Computed values

NiAs-type barium monoxide (P6_3/mmc)
functional: AM05
hole mass (harmonic mean over directions): 0.779 m_e

orthorhombic Li2Ba2AsBi (Ama2)
functional: DFT-PBEsol
hole mass (harmonic mean over directions): 0.177 m_e
energy relative to the P-6m2 order: -1.730 meV/atom